Simulation summary

With r2SCAN meta-GGA, we obtain for crystalline ZnTe (F-43m) containing 6.25 Li_Zn impurities per hundred Zn sites (1.1×10²¹ cm⁻³) (regular array of uncharged dopant atoms, r2SCAN+rVV10-optimized cell of the undoped host, spin-orbit effects omitted) (remark: the same calculation in HSE06 missed its lab check) a theoretical Δ(E_C − E_V) of the pristine host with the same density p of jellium-compensated holes of 0.020 eV, an absorption-edge blueshift for the pristine host with as many holes and a uniform compensating background of 0.472 eV, a m*_opt (undoped host + jellium, same hole concentration) of 0.547 m_e and an unscreened plasma energy of the undoped host at the same hole concentration with a jellium background of 1.67 eV.
With RPBE on rescaled r2SCAN geometries, we obtain for a freestanding 0.85 nm thick membrane with (110) surface orientation, made of purple gold (Fm-3m) (4-layer slab at 300 K, current in the [1-10] direction) (remark: not checked against measurements) a conductance per unit width in the ballistic limit of 7.78 G₀/nm, a ballistic conductance per unit area of 0.699 ×10¹⁵ S/m², a conductance per unit cross section relative to bulk in the ballistic limit of 1.00 and a CRTA conductivity divided by the bulk value at identical τ of 0.694.
Calculations on an H on metal at an O vacancy holding two H (charge +2) in non-crystalline In–Ga–Zn oxide with [In]:[Ga]:[Zn] = 2:1:3 with r2SCAN meta-GGA (remark: such values missed their lab check, which had only other elements; a learned potential made the glass; some sites include a lasting rearrangement of the glass) yield a site-averaged ²H NMR quadrupolar coupling magnitude C_Q (7 sites) of 0.053 MHz, a lowest absolute value of C_Q(²H) across 7 sites of 0.028 MHz, a largest absolute ²H quadrupole coupling constant C_Q among 7 sites of 0.065 MHz and a 1σ width of the distribution of ²H quadrupolar coupling (C_Q) magnitudes over 7 sites of 0.012 MHz.
Calculations on one Sc atom on free-standing monolayer 1T-PtSe2 with two Se vacancies, one in each face and as close as they can be with rev-vdW-DF2 on r2SCAN+rVV10 geometries (remark: not checked against measurements; may not be converged; a trap on the path costs more to leave; leaving the opening costs more) yield a through-plane migration barrier across the sheet from the landing site of 0.26 eV.
With HSE06 hybrid DFT, we obtain for an O vacancy with 2 F atoms added near the interface between SiO2 and the polar faces of GaN (0.7 Å deep in a-SiO2 on Ga-face GaN (0001), interface 1) (remark: one site in one model; not checked against measurements) a binding energy (positive if bound) relative to 2 separate atoms of interstitial F 4.2 Å into the amorphous SiO2 (Fermi level at the VBM of GaN) of 5.32 eV.
Calculations on the reaction Ir(MeCp)(cod)* + O* → Ir(cyclo[C(CH2)CHCHCHCH])(cod)* + OH* on Ir(111) precovered with 5.0 O per nm² (1.61 nm² cell, cod: 1,5-cyclooctadiene) with harmonic transition-state theory on rev-vdW-DF2 (remark: this method missed its lab check on clean surfaces' barriers; may be too fast, as any rise to the separated fragments isn't counted) yield a log₁₀(k_1/s⁻¹), forward step, per site with θ = 1 for each adsorbed reactant, T = 200 °C of -1.3, a log₁₀(k_1/s⁻¹), forward step, per site with θ = 1 for each adsorbed reactant, T = 300 °C of 1.2 and a log₁₀(k_1/s⁻¹), forward step, per site with θ = 1 for each adsorbed reactant, T = 400 °C of 2.9.
Calculations on an O atom (in Cl2OS; bonded to S, and to Si of the surface) of reacted SOCl2 (turned into CH3Cl2OS (with CH3 from the slab, on Si)) on (101) surface of α-cristobalite SiO2 bearing 2.4 trimethylsiloxy and 2.4 OH groups per square nanometer (adsorption density 0.61 nm⁻²) with HSE06 ΔSCF on r2SCAN+rVV10 geometries (remark: its lab check passed, but had no case like this; one of several forms of this termination; other products may be lower) yield an O 1s BE (vs. E_vac of the adsorbate-free surface, one-point calibration to experiment) of 536.54 eV and an O 1s chemical shift referenced to the substrate's own O 1s line of -0.69 eV.
With r2SCAN+rVV10, we obtain for Ga on Sn's site in free-standing monolayer SnSe (puckered) (remark: one charge is never the lowest in HSE06 (negative U); such values missed their lab check) a (+1/0) donor level above the valence band of 0.64 eV, a (+1/0) donor level below the conduction band of 0.75 eV, a (+1/0) charge transition level relative to the vacuum level of -4.01 eV, a (0/-1) acceptor level above the valence band of 0.62 eV, a (0/-1) acceptor level below the conduction band of 0.77 eV and a (0/-1) charge transition level relative to the vacuum level of -4.04 eV.
Calculations on the reaction SiH2I2* → SiHI2* + H* on Si-terminated C54-TiSi2(111) precovered with 3.9 (Cp) per nm² (cell cross-section 1.82 nm^2) with harmonic transition-state theory on r2SCAN+rVV10//rev-vdW-DF2 (remark: the same calculation in rev-vdW-DF2 missed its lab check on clean surfaces' barriers; the layer has a lower arrangement that the search missed; the layer rearranges into a higher form than its reference, and a lower one may exist; any barrier to entering the layer is left out; only an estimate, as no saddle converged) yield a log10 of the reactive uptake coefficient at 300 °C, excluding site blocking by the layer of -10.4.
Calculations on the reaction Pt(MeCp)Me3 → C9H15Pt* + H* (dissociative adsorption) on Pt(111), with a quarter layer of O in fcc hollows (2×2) (1.07 nm² cell) with r2SCAN+rVV10 (remark: its electronic state is in doubt) yield a ΔZPE‡ (transition state minus adsorbed state) of -0.15 eV, a change in the transition-state energy on including ZPE, versus separated reactants of -0.15 eV, a zero-point vibrational energy (ZPVE) correction to the adsorption energy of the reactant before it reacts of 0.00 eV and a zero-point vibrational energy (ZPVE) correction to the reaction energy of the product relative to the separated reactants of -0.13 eV.
With optB88-vdW//rev-vdW-DF2, we obtain for the reaction Ni(tmeda)(C2H4)Cl* → Ni(tmeda)Cl* + C2H4* on Ni(111) (tmeda: tetramethylethylenediamine) (remark: the same calculation in rev-vdW-DF2 missed its lab check; the path may rise further; only an estimate, as no saddle converged; further bonds break past the saddle) an E_a from the adsorbed reactant of 0.30 eV.
Calculations on Be on B's site next to interstitial H in cubic BAs (F-43m) (in its lowest form at each charge) with r2SCAN meta-GGA (remark: not checked against measurements) yield a lowest eigenvalue of the elastic dipole tensor in charge state 0 (positive for lattice expansion) of 6.7 eV, a second-largest principal component of the elastic dipole tensor for charge state 0 (positive if the defect expands the lattice) of 9.0 eV and a maximum eigenvalue of the elastic dipole tensor P_ij for q = 0 (positive = expansive) of 9.2 eV.